Computed values

crystal  symmetry  system  method  remark  log10 of the equilibrium association constant K = [XY]/([X][Y]) in dilute solution at 100 °C (pair and free-solute concentrations per host atom)  log10 of the equilibrium association constant K = [XY]/([X][Y]) in dilute solution at 400 °C (pair and free-solute concentrations per host atom)
copper  Fm-3m  substitutional F-S pair (both on Cu sites), supercell, N_sites = 108  RPBE on rescaled r2SCAN geometries  not checked against measurements; the two sharing one site, which wasn't tried, may be lower; only an order of magnitude, with no vibrational entropy  5.2  2.9